Calculated properties

- Ti3Ta2C4 (#12): GGA-PBEsol elastic-constant Debye temperature T_D 609.0 K
- Sc4SbS2 (#63): GGA-PBEsol elastic-constant Debye temperature T_D 396.2 K
- Zr3GeO8 (#215): SevenNet-l3i5 (machine-learned potential) elastic-constant Debye temperature T_D 544.6 K
- SrAgO2 (#12): r²SCAN elastic-constant Debye temperature T_D 320.5 K
- Sr2BaCa3N2Sb2 (#69): vdW-DF2 elastic-constant Debye temperature T_D 320.0 K
- ordered Sn0.5Ge1.5C (#156): GGA-PBEsol elastic-constant Debye temperature T_D 397.8 K
- Co4Ni3Pd (#187): PET-OMat-S (machine-learned potential) elastic-constant Debye temperature T_D 436.6 K
- HfTiBi (#62): GGA-PBEsol elastic-constant Debye temperature T_D 252.4 K
- Pb2CdTe3 (#71): r²SCAN elastic-constant Debye temperature T_D 172.7 K
- Ga5As4Sb (I-4): GGA-PBEsol elastic-constant Debye temperature T_D 314.1 K
- Mg2InAsN4 (#31): PET-OMat-S (machine-learned potential) elastic-constant Debye temperature T_D 550.2 K
- ZrGe3O8 (#3): rigid-ion Morse (force field) elastic-constant Debye temperature T_D 694.9 K
- Zr4Zn2In5 (#10): r²SCAN elastic-constant Debye temperature T_D 328.2 K
- In3PSb2 (Cm): MACE-MPA-0 (machine-learned potential) elastic-constant Debye temperature T_D 192.7 K
- Li3AcAsP (#12): HSE elastic-constant Debye temperature T_D 349.9 K
- CaNiPd3Ga6 (#187): PET-OMat-S (machine-learned potential) elastic-constant Debye temperature T_D 234.0 K